{"compound": "B19C61N8H12 glass (at.%, 2.647 g/cc)", "method": "r2SCAN+rVV10", "remark": "a learned potential made the glass; the glass is under strong stress", "vibrational specific heat (harmonic, T = 100 K) [J/g·K]": 0.113, "vibrational specific heat (harmonic, T = 150 K) [J/g·K]": 0.264, "vibrational specific heat (harmonic, T = 200 K) [J/g·K]": 0.442, "vibrational specific heat (harmonic, T = 250 K) [J/g·K]": 0.627, "vibrational specific heat (harmonic, T = 300 K) [J/g·K]": 0.808, "vibrational specific heat (harmonic, T = 400 K) [J/g·K]": 1.13}